First-principles data

We ran r2SCAN+rVV10 on MoF6(ads) on clean Rh(111) (molecular adsorption, coverage 1.01 nm⁻²) and found that its shortest bond from adsorbate Mo to surface Rh is 2.28 Å, its shortest bond from adsorbate F to surface Rh is 2.05 Å and its largest change in Mo-F bond length on adsorption is 0.269 Å.